DFT results

## Zr$_{4}$TiZn (P4/mmm)
MACE-MPA-0 (machine-learned potential) results
remark: doubtful: it relaxed to a cell whose proportions differ from the given one's by over 8%
formation energy: -0.1 eV per atom

## AgGa$_{2}$Se$_{4}$ (P$\bar{4}$2m), Cd$_{Ag}$, 1 in 4
optB88-vdW results
remark: doubtful: it includes the strain energy of another functional's geometry
substitution energy: -1.2 eV

## ordered GaSe$_{0.5}$S$_{0.5}$ (Imm2), two-dimensional crystal, 1 layer
rev-vdW-DF2 results
theoretical band gap: 2.1 eV

## AgCu$_{2}$Al (100) (Pmmn), 8.6 Å film
HSEsol results
work function: 4.8 eV

## Pb$_{5}$Sn$_{2}$S$_{7}$ (010) (P$\bar{1}$), 13.0 Å film
r²SCAN results
ionization potential: 4.4 eV

## half-Heusler ScNiBi (F-43m), (110) surface, 4.4 Å film
r²SCAN results
ionization potential: 3.9 eV

## PtSCl$_{2}$ (P$\bar{1}$)
r2SCAN+rVV10 results
shear modulus (Hill average): 11.98 GPa
Young's modulus (Hill average): 30.64 GPa
Poisson's ratio (Hill average): 0.279

## Ca$_{2}$Pt$_{4}$GaSi$_{3}$ (C222), Al$_{Si}$ (5-fold site), 1 in 9
rev-vdW-DF2 results
density of states within about 0.4 eV of the Fermi level: 0.470 states/eV per atom

## CsHBr$_{2}$ (I4/mcm)
r²SCAN results
elastic constant C44: 4.79 GPa
Poisson's ratio (Hill average): 0.307
longitudinal speed of sound in a polycrystal: 2.251 km/s
transverse speed of sound in a polycrystal: 1.188 km/s
elastic Debye temperature: 120.9 K

## TaZn$_{3}$ (P4/mmm), Mn$_{Ta}$, 1 in 8
GGA-PBEsol results
lattice constant a: 2.825 Å
lattice constant c: 7.239 Å
mean distance from the doped site to its 12 nearest neighbours: 2.753 Å
change in volume per atom: -0.694 %

## ScPtIn$_{2}$ (Cmcm)
GGA-PBEsol results
formation energy: -0.7 eV per atom

## EuNiGe3 (I4mm), (100) surface, 6.4 Å film
HSE06 results
work function: 4.1 eV

## SrCaAuAg, (110) surface slab, about 8 Å thick, with Hg for the outermost Ag
PBEsol+D3(BJ) results
work function: 2.9 eV

## Ag5Cu (Cm)
GGA-PBEsol results
theoretical band gap: 0.0 eV

## Ag$_{3}$F$_{8}$ (P2$_{1}$/c)
r²SCAN results
density of states within about 0.4 eV of the Fermi level: 0.274 states/eV per atom

## Pt$_{9}$InSn$_{2}$ (P4/mmm), Ir$_{Pt}$ (site 3 of 4), 1 in 36
r²SCAN results
density of states within about 0.4 eV of the Fermi level: 0.450 states/eV per atom

## TiOs$_{2}$Si (Fm$\bar{3}$m)
WC results
theoretical band gap: 0.0 eV

## Zr6FeAl2 (P-62m)
MS-B86bl results
density of states within about 0.4 eV of the Fermi level: 1.044 states/eV per atom

## BaGeP$_{2}$ (110) (I$\bar{4}$2d), 5.1 Å film
PET-OMAD-S (machine-learned potential) results
surface energy: 0.5 J/m²

## MoSSe, P substituting for S in a sheet, 1 in 12
r2SCAN+D3(BJ)-ATM results
net spin moment of the cell: 1 μB
largest spin moment on one atom: 0.256 μB

## CsPbBiCl$_{6}$ (11$\bar{2}$0) (P312), 3.7 Å film
GGA-PBEsol results
electron affinity: 3.6 eV

## LaYSbO$_{2}$ (I4mm)
r²SCAN results
density of states within about 0.2 eV of the Fermi level: 0.150 states/eV per atom

## BaRh$_{2}$Zn (10$\bar{1}$0) (R$\bar{3}$m), 7.7 Å film
r²SCAN results
work function: 3.4 eV

## MnAu$_{4}$Ag (101) (P4/mmm), 6.3 Å film
r²SCAN results
remark: not the ground state
work function: 4.8 eV